DFT results

Task: estimate the r²SCAN result for tetragonal ScAl$_{2}$N$_{3}$ in I$\bar{4}$m2, #119 (2.5 GPa) (remark: without LO-TO splitting).
Answer: highest phonon wavenumber at q = 0 (without LO–TO splitting) 775 cm^-1

Task: estimate the SevenNet-l3i5 (machine-learned potential) result for tetragonal ZrNiCuSi$_{2}$ in I$\bar{4}$m2, #119 (-1.2% uniaxial deformation along [100]) (remark: without LO-TO splitting).
Answer: highest phonon wavenumber at q = 0 (without LO–TO splitting) 496 cm^-1

Q: What does r2SCAN+D4 give for LiZn2GaS4 in I-42m (remark: without LO-TO splitting)?
A: The highest phonon wavenumber at q = 0 (without LO–TO splitting) is 409 cm^-1.

Q: What does r²SCAN give for tetragonal Hf$_{3}$SnO$_{8}$ in I$\bar{4}$2m, #121 (ε$_{biax}$ = +3.6% in the (001) plane, all other strains zero) (remark: without LO-TO splitting)?
A: The highest phonon wavenumber at q = 0 (without LO–TO splitting) is 667 cm^-1.

Task: estimate the PET-OMAD-S (machine-learned potential) result for tetragonal W$_{4}$AlGe in I422, #97 (remark: without LO-TO splitting).
Answer: highest phonon wavenumber at q = 0 (without LO–TO splitting) 482 cm^-1

Q: What does PBEsol give for tetragonal HfZrSn$_{2}$S$_{8}$ in I$\bar{4}$m2, #119 (remark: without LO-TO splitting)?
A: The highest phonon wavenumber at q = 0 (without LO–TO splitting) is 427 cm^-1.

Task: estimate the PBEsol result for BaHfS3 in C2/m (remark: without LO-TO splitting).
Answer: highest phonon wavenumber at q = 0 (without LO–TO splitting) 369 cm^-1

Task: estimate the r²SCAN result for orthorhombic zirconium digermanide in Fddd, #70 (remark: without LO-TO splitting).
Answer: highest phonon wavenumber at q = 0 (without LO–TO splitting) 259 cm^-1

Q: What does PBEsol give for delta-Pd$_{2}$Al$_{3}$ (3 GPa) (remark: without LO-TO splitting)?
A: The highest phonon wavenumber at q = 0 (without LO–TO splitting) is 353 cm^-1.

Q: What does r²SCAN give for monoclinic Ba$_{2}$BiTaO$_{6}$ in C2/m, #12 (remark: without LO-TO splitting)?
A: The highest phonon wavenumber at q = 0 (without LO–TO splitting) is 774 cm^-1.

Task: estimate the WC result for cubic KBaBi in F$\bar{4}$3m, #216 (remark: without LO-TO splitting).
Answer: highest phonon wavenumber at q = 0 (without LO–TO splitting) 109 cm^-1

Task: estimate the PET-OMat-S (machine-learned potential) result for In6PSb5 in C222 (remark: without LO-TO splitting).
Answer: highest phonon wavenumber at q = 0 (without LO–TO splitting) 267 cm^-1

Q: What does MACE-MPA-0+D3(BJ) (machine-learned potential) give for hexagonal CaCdOSe in P6$_{3}$mc, #186 (remark: without LO-TO splitting)?
A: The highest phonon wavenumber at q = 0 (without LO–TO splitting) is 532 cm^-1.

Task: estimate the r²SCAN result for AlB4N5 in R3m (remark: without LO-TO splitting).
Answer: highest phonon wavenumber at q = 0 (without LO–TO splitting) 1266 cm^-1

Task: estimate the PBEsol result for monoclinic Sr$_{5}$Te$_{3}$SSe in Cm, #8 (remark: without LO-TO splitting).
Answer: highest phonon wavenumber at q = 0 (without LO–TO splitting) 186 cm^-1

Task: estimate the PET-MAD-S 1.6 (machine-learned potential) result for Ti$_{2}$ZnN MAX phase (biaxially strained by +1% in the (0001) plane) (remark: without LO-TO splitting).
Answer: highest phonon wavenumber at q = 0 (without LO–TO splitting) 598 cm^-1

Q: What does PET-OMat-S (machine-learned potential) give for cubic CoPtGe in F$\bar{4}$3m, #216 (with the lattice vectors of RhPtGe) (remark: without LO-TO splitting)?
A: The highest phonon wavenumber at q = 0 (without LO–TO splitting) is 211 cm^-1.

Q: What does MACE-MPA-0+D3(BJ) (machine-learned potential) give for tetragonal hafnium monosulfide in I4$_{1}$md, #109 (biaxially strained by -2% in the (001) plane) (remark: without LO-TO splitting)?
A: The highest phonon wavenumber at q = 0 (without LO–TO splitting) is 306 cm^-1.

Q: What does PET-OMat-S+D3(BJ) (machine-learned potential) give for rhombohedral Mg$_{7}$HgO$_{8}$ in R$\bar{3}$m, #166 (remark: without LO-TO splitting)?
A: The highest phonon wavenumber at q = 0 (without LO–TO splitting) is 652 cm^-1.

Q: What does LDA give for monoclinic iodine bromide in P2$_{1}$/c, #14 (remark: without LO-TO splitting)?
A: The highest phonon wavenumber at q = 0 (without LO–TO splitting) is 203 cm^-1.

Q: What does r²SCAN give for TaNiSi in F-43m (at 10 GPa) (remark: without LO-TO splitting)?
A: The highest phonon wavenumber at q = 0 (without LO–TO splitting) is 334 cm^-1.

Task: estimate the PBEsol result for cubic Ti$_{3}$Cu in Fm$\bar{3}$m, #225 (remark: without LO-TO splitting).
Answer: highest phonon wavenumber at q = 0 (without LO–TO splitting) 207 cm^-1

Q: What does rVV10 give for monoclinic InAlCl$_{6}$ in C2, #5 (biaxially strained by -0.5% in the (001) plane) (remark: without LO-TO splitting)?
A: The highest phonon wavenumber at q = 0 (without LO–TO splitting) is 351 cm^-1.

Task: estimate the PBEsol result for CsRbOsO2F4 in Cm (-3% biaxial strain in the (001) plane) (remark: without LO-TO splitting).
Answer: highest phonon wavenumber at q = 0 (without LO–TO splitting) 933 cm^-1